Q: What does LDA give for monoclinic BiSbTe3 in P2/m, no. 10?
A: The heat of formation is -0.16 eV per atom.

Q: What does PBEsol give for monoclinic ScInAlN3 in Cc, no. 9 (remark: doubtful: it includes the strain energy of another functional's geometry)?
A: The heat of formation is -1.08 eV per atom.

Q: What does PBEsol give for HfMoN2 in P-6m2?
A: The heat of formation is -1.04 eV per atom.

Q: What does r2SCAN give for a 2D sheet of monoclinic Mo2SSe2Te in P21/m, no. 11 (1L) (remark: doubtful: it includes the strain energy of another functional's geometry)?
A: The heat of formation is -0.67 eV per atom.

Q: What does PET-OMat-S (machine-learned potential) give for orthorhombic CoNiPtSi6 in Imm2, no. 44?
A: The heat of formation is -0.43 eV per atom.

Task: estimate the r2SCAN result for orthorhombic Ta3B4 in Immm, no. 71 (remark: doubtful: it includes the strain energy of another functional's geometry).
Answer: heat of formation -0.81 eV per atom

Q: What does LDA give for Mg3Ni20B6 in Fm-3m (remark: doubtful: it includes the strain energy of another functional's geometry)?
A: The heat of formation is -0.36 eV per atom.

Task: estimate the PBEsol result for Pb2Be2MgS5 in C2/m (remark: doubtful: it includes the strain energy of another functional's geometry).
Answer: heat of formation -0.65 eV per atom

Q: What does PBEsol give for trigonal In3NAsSb in P3m1, no. 156 (remark: doubtful: it includes the strain energy of another functional's geometry)?
A: The heat of formation is 0.17 eV per atom.

Q: What does PET-MAD-S 1.6 (machine-learned potential) give for a 2D sheet of 3R-molybdenum(IV) telluride (1L) (remark: doubtful: it includes the strain energy of another functional's geometry)?
A: The heat of formation is -0.29 eV per atom.

Task: estimate the r2SCAN result for monoclinic HfSnO4 in P2/c, no. 13 (remark: doubtful: it includes the strain energy of another functional's geometry).
Answer: heat of formation -2.84 eV per atom

Task: estimate the PBE result for rhombohedral Ga2CS in R3m, no. 160.
Answer: heat of formation -0.04 eV per atom

Q: What does PBEsol give for cubic lanthanum(III) oxide?
A: The heat of formation is -3.46 eV per atom.
In experiments on La2O3 (hexagonal, P-3m1), the formation enthalpy is -428.7 kcal/mol (298.15 K).

Q: What does PBEsol give for monoclinic Cu4Cd2Sn2Te7S in Cm, no. 8?
A: The heat of formation is -0.19 eV per atom.

Q: What does PBE+D3(BJ) give for orthorhombic Ga3As2Sb in Imm2, no. 44 (remark: doubtful: it includes the strain energy of another functional's geometry)?
A: The heat of formation is -0.21 eV per atom.

Task: estimate the PET-OMat-S (machine-learned potential) result for vacancy-ordered double perovskite Cs2PtBr6 in Fm-3m.
Answer: heat of formation -1.21 eV per atom